## short-circuited TaC(111)/HfO$_{2}$(001)/TaC(111) capacitor with a polar Pca2_1 film and C-terminated electrodes, 8 cation planes thick, rock-salt TaC strained to fit the film, single domain, polarization counted from cubic fluorite
PBEsol on r²SCAN+rVV10 geometries results
remark: not checked against measurements; an electrode reconstructed; an interface reacted
through-thickness electric field in the film (positive along P, negative against it): 2.4 MV/cm

## clean C54-TiSi$_{2}$(001) surface, tricarbonyl(trimethylenemethane)ruthenium adsorbed on a full inhibitor layer of 3-hexyne (bound by hexyne → C6H9* + H*; 2.6 per nm²), 1.57 nm² cell, gas at 10 Pa
transition-state theory on r²SCAN+rVV10 results
remark: not checked against measurements; the slab has a lower form; with estimated vibrations
log10 θ$_{mol}$,eq (fractional, non-reactive) at 250 °C: -9.3

## gaseous ReMe, name: methylrhenium
ωB97M-V//ωB97X-D3(BJ) results
remark: not checked against measurements
adiabatic ionisation potential (AIP): 7.29 eV
vertical EA: 0.39 eV
EA_adiab: 0.52 eV
anion VDE: 0.69 eV

## a single Al adatom on Cu(100), unreacted with the surface
RPBE results
remark: the same calculation in r2SCAN+rVV10 missed its lab check
E$_{b}$ = E$_{slab}$ + E$_{atom}$ − E$_{slab}$+atom: 3.04 eV

## NO adsorbed on fluorinated monoclinic ZrO2(-111), with 18.0 F per nm², coverage 0.75 per nm², intact
r²SCAN+rVV10 results
remark: the surface is metastable, as it has a lower form
Q$_{Bader}$(adsorbate), net: 0.07 e
E$_{vac}$(after adsorption) − E$_{vac}$(before adsorption): -0.27 eV
absolute Hirshfeld spin moment of the adsorbate: 0.89 μB

## SiICH2CHCH2 adsorbed on Co/Si-terminated CoSi2(110)
rev-vdW-DF2 results
remark: the surface itself rearranges
closest C(ads)–Si(surf) contact: 1.93 Å
closest Si(ads)–Co(surf) contact: 2.23 Å
d$_{min}$(Si_ads-Si_surf): 2.38 Å
intra-adsorbate C–C bond length: 1.53 Å
C–Si bond length in the adsorbate: 1.93 Å
Si–I bond length in the adsorbate: 2.49 Å

## near-interfacial oxygen vacancy in the HfO$_{2}$/Si(001) system, 0.3 Å into the amorphous HfO2 from interface 1, the upper (001) face of Si against HfO2, at a site bonded to 1 Hf + 2 Si
HSE06 hybrid DFT results
remark: one site in one model; a metastable level; a lower structure may be missing; this method missed its lab check
ε(+2/+1) − E$_{VBM}$, Si: 0.12 eV
(+2/+1) charge transition level below the CBM of Si: 1.01 eV
E(+2/+1) − E$_{V}$, with E$_{V}$ of amorphous HfO$_{2}$: 2.30 eV
energy from the +2/+1 transition level up to the amorphous HfO$_{2}$ CBM: 3.25 eV

## Mn-substituted Σ5 (310)[001] STGB (Ru site) of CsCl-type RuAl, 1.18 solute atoms per nm²
r²SCAN + Landauer transport results
remark: this method missed its lab check on pure metals' clean boundaries; what a magnetic solute adds depends strongly on the functional; may not be converged
RA of the spin-up channel alone: 4.51 fΩ m²
RA_↓: 4.48 fΩ m²

## Ir(111), with a quarter layer of O in fcc hollows (2×2), N atom (bonded to 2 C and Hf; one of 2 alike) of intact adsorbed Hf(NMe2)4, coverage 0.98 per nm²
PBEsol ΔSCF on r²SCAN+rVV10 geometries results
remark: not checked against measurements
ΔBE(N 1s) vs. N bonded to 2 C and Hf in Hf(NMe2)4(g) after adding Φ of the adsorbate-free surface: 0.22 eV

## 2H-WSe$_{2}$:As (P63/mmc, [As] = 5.0×10²⁰ cm⁻³, 1.56% of Se sites), bulk layered crystal, periodic array of neutral dopants, at the undoped r2SCAN+rVV10 lattice, no spin-orbit coupling
r²SCAN on r²SCAN+rVV10 geometries results
remark: not checked against measurements; the sampled k-points may miss some valleys
hole Fermi energy (E$_{v}$ − E$_{F}$) with the acceptors replaced by host atoms and their holes compensated by jellium: 0.257 eV

## W_In-H complex near the amorphous Al$_{2}$O$_{3}$/bixbyite In$_{2}$O$_{3}$(001) interface, 0.9 Å into the bixbyite In2O3 from interface 1
HISS results
remark: one site in one model; a metastable level in HSE06; the passivant doesn't stay bonded at the defect; its depth differs with its charge; the same calculation in HSE06 missed its lab check
+2/+1 ionization level above the VBM of bixbyite In$_{2}$O$_{3}$: 3.54 eV

## pristine AlN(10$\bar{1}$0), F atom (in F4W; bonded to W; F-W 1.87 Å) of reacted WF6 (split into F4W (on Al and N) and 2 × F (on Al)), coverage 1.08 per nm²
r²SCAN on r²SCAN+rVV10 geometries results
remark: other products may be lower
ground-state q$_{Bader}$(F): -0.60 e
atoms-in-molecules (AIM) charge on F with the core vacancy present and its charge counted: 0.06 e
adsorbate's uptake of Bader electrons in response to core ionisation (overstates the charge transfer): 0.48

## gas-phase reaction SnMe3(NHiPr) → SnMe3 + NHiPr
a collision-limit estimate on ωB97M(2)//PBE0-D3(BJ) results
remark: not checked against measurements
upper limit of log10 k∞ (k∞ in s⁻¹) at 200 °C: -14.0
upper limit of log10 k∞ (k∞ in s⁻¹) at 300 °C: -8.1
upper limit of log10 k∞ (k∞ in s⁻¹) at 400 °C: -3.9

## hydroxylated alpha-Al$_{2}$O$_{3}$ (0001) carrying 15.3 × 10¹⁴ bridging OH/cm², band of the O-H stretch of OH bonded to two Al (the higher in wavenumber of 2 such; 3 modes per cell) at the reacting site before the step O-H* + MoCl5 → O-MoCl4* + HCl, 1.4 nm² cell
GGA-PBEsol results
average interatomic distance in the bonds that stretch: 0.968 Å

## gaseous CoHCl2, name: dichlorohydridocobalt
B2GP-PLYP-D3(BJ)//ωB97X-D3(BJ) results
remark: not checked against measurements; spin-contaminated
VIE: 10.26 eV
adiabatic ionization energy (rearranged cation): 7.89 eV
vertical EA: 2.77 eV
EA_adiab: 3.53 eV

## ordered Hf$_{0.5}$Zr$_{0.5}$O$_{2}$ (Pc), $\mathrm{F_{O}}$-$\mathrm{H_{i}}$ pair, polar orthorhombic phase, Hf and Zr in alternate (001) planes, charge +1, spin 1/2, on the O site with 1 Hf and 2 Zr at a mean 2.11 Å, about C1 symmetry, nucleus: Zr with 6 O at 2.10 to 2.40 Å and 1 F at 2.20 Å, with the most spin
HSE06 hybrid DFT results
remark: hardly checked against measurements for such a metal; this charge is never the stable one; the orbital term is left out, and may be large; the isotropic part lacks core polarization
⁹¹Zr anisotropic hyperfine coupling constant b (A∥ = a + 2b): -13.2 MHz

## amorphous oxide with a metal composition of In:Ga:Zn = 1:2:1, O atom (bonded to 3 Ga; 3.82 Å from the defect) at interstitial H (charge -1; as a hydroxyl; nearest metals Ga at 2.4 Å, Zn at 2.5 Å, Zn at 2.5 Å, In at 2.6 Å and Ga at 2.8 Å)
HSE06 on r²SCAN geometries results
remark: such values missed their lab check; a learned potential made the glass; metals trap two of the electrons, and in HSE06 such forms are almost never as stable as charge +1
C_Q (e²qQ/h) of ¹⁷O: 5.46 MHz

## Σ79 (11 1 6)[11-2] symmetric tilt grain boundary in bcc W
GGA-PBEsol results
remark: not checked against measurements
work of separation of the interface: 5.13 J/m^2

## (111)-oriented Si surface capped with H atoms, reaction Si3H8(g) + H* → Si2H5* + SiH4(g) (exchange with a surface group; the molecule's Si atom gives one of its own H atoms to the leaving group, and takes the surface's) at a surface Si atom, 1.15 nm² cell
RPBE//r²SCAN+rVV10 results
remark: not checked against measurements; the saddle covers only part of the step
activation energy E$_{a}$ measured from the adsorbed state: 1.89 eV
energy of the transition state with respect to the infinitely separated reactants: 2.05 eV
activation barrier for the reverse reaction, starting from the adsorbed products: 1.90 eV
overall barrier height including desorption, max(E$_{j}$ − E$_{i}$) over all states i and later states j: 2.05 eV

## a-InGaZnO$_{4}$, O atom (bonded to 1 In, 1 Ga and 1 Zn; 3.30 Å from the defect) at an O vacancy (charge +2; the missing O was bonded to 2 In and 1 Zn; nearest metals Zn at 2.1 Å, In at 2.2 Å, In at 2.4 Å, Ga at 3.1 Å and Ga at 3.4 Å)
HSE06 on r²SCAN geometries results
remark: such values missed their lab check; a learned potential made the glass
C_Q (e²qQ/h) of ¹⁷O: 6.35 MHz

## reaction Al(N(CH3)2)3* → Al(N(CH3)2)2* + N(CH3)2* on Al-terminated Al3Ta(110)
r²SCAN+rVV10//rev-vdW-DF2 results
remark: the same calculation in rev-vdW-DF2 missed its lab check
forward activation barrier from the adsorbed reactant: 0.80 eV
energy of the activated complex relative to the reactant in the gas phase: -2.37 eV

## electron-induced dipolar dissociation of gaseous SiH$_{2}$(OSiH$_{3}$) into H⁻ and SiH(OSiH$_{3}$)⁺
ωB97M-V//ωB97X-D3(BJ) results
remark: not checked against measurements
E$_{th}$ (thermochemical, 0 K): 9.91 eV

## polar dissociation of an isolated IrCl₃Br molecule to IrCl₂Br⁺ and Cl⁻ by electron impact
B2GP-PLYP-D3(BJ)//ωB97X-D3(BJ) results
remark: not checked against measurements; a ground state's spin is unsure
E$_{th}$ (thermochemical, 0 K): 7.99 eV

## amorphous oxide with a metal composition of In:Ga:Zn = 2:1:1, O atom (neighbours Zn at 1.99 Å (which has 4 O), In at 2.06 Å (5 O), In at 2.18 Å (6 O); 2.84 Å from the defect) at an O vacancy holding one H (charge -1; as H on metal; the missing O was bonded to 2 In and 2 Zn; nearest metals Zn at 1.5 Å, In at 2.1 Å, In at 2.2 Å, Zn at 2.4 Å and In at 3.4 Å)
r2SCAN meta-GGA results
remark: such values missed their lab check; a learned potential made the glass; it may ionize in a larger cell; metals trap two of the electrons, and in HSE06 such forms are almost never as stable as charge +1; the sign means little, as η is near 1
C_Q (e²qQ/h) of ¹⁷O: -5.37 MHz
quadrupolar asymmetry parameter η$_{Q}$: 0.98